r²SCAN predicts that monoclinic Zr4Ni (space group C2/m) has a calculated bandgap energy of 0.0 eV.
HSE06 predicts that orthorhombic LiBa2AlGe2 (space group Ibam) has a calculated bandgap energy of 0.0 eV.
HSE06 gives tetragonal FrCuCoS2 (space group I-4m2) a calculated bandgap energy of 2.1 eV.
HSE06 predicts that monoclinic TlLa2IO8 (space group C2/m) has a calculated bandgap energy of 3.1 eV.
HSE06 predicts that PbMnPuO5 (space group C2/c) has a calculated bandgap energy of 1.6 eV.
r²SCAN gives Y8Pd2Cu (space group C2/m) a calculated bandgap energy of 0.0 eV.
HSE06 gives monoclinic CsRb2TlCl4 (space group P2/m) a calculated bandgap energy of 5.1 eV.
HSE06 gives orthorhombic Na3TaS4 (space group Fdd2) a calculated bandgap energy of 3.6 eV.
r²SCAN gives monoclinic La2PtSn2 (space group C2/m) a calculated bandgap energy of 0.0 eV.
r²SCAN gives La3Pd4In7 (space group C2/m) a calculated bandgap energy of 0.0 eV.
HSE06 gives tetragonal NiC4N6 (space group P42/mnm) a calculated bandgap energy of 4.3 eV.
HSE06 gives orthorhombic La2PtO4 (space group Cmce) a calculated bandgap energy of 1.9 eV.
HSE06 gives monoclinic C12H10CuN6S2 (space group C2/c) a calculated bandgap energy of 2.3 eV.
HSE06 gives cubic Ba2YRhO6 (space group Fm-3m) a calculated bandgap energy of 1.1 eV.
r²SCAN predicts that monoclinic RbV3O8 (space group P21/m) has a calculated bandgap energy of 2.3 eV.
HSE06 predicts that monoclinic Mn6(PO4)4·H2O (space group Cc) has a calculated bandgap energy of 4.7 eV.
HSE06 gives MnGaRhO6 (space group P42nm) a calculated bandgap energy of 0.7 eV.
r²SCAN+U+rVV10 predicts that monoclinic Rb3TiCl6 (space group C2/c) has a calculated bandgap energy of 1.8 eV.
r²SCAN+rVV10 predicts that triclinic C30H22N8O2 (space group P-1) has a calculated bandgap energy of 1.8 eV.
HSE06 predicts that monoclinic ZnCr2(SeO3)4 (space group Pc) has a calculated bandgap energy of 4.0 eV.
HSE06 predicts that monoclinic Y5O4(TeO3)2Br3 (space group C2/m) has a calculated bandgap energy of 4.6 eV.
HSE06 gives cubic Ni4PdPt (space group F-43m) a calculated bandgap energy of 0.0 eV.
HSE06 predicts that monoclinic Ba4SbN (space group C2/c) has a calculated bandgap energy of 0.0 eV.
HSE06 gives triclinic C10H13ClN6O3 (space group P-1) a calculated bandgap energy of 4.2 eV.